DFT results

Compound & Functional & Remark & Radius of the largest interstitial hole, to the nearest nucleus [Å] \\
\hline
the (10-15)[1-210] symmetric tilt grain boundary in hcp Ti & r2SCAN meta-GGA & r2SCAN puts another bulk phase lower & 2.06 \\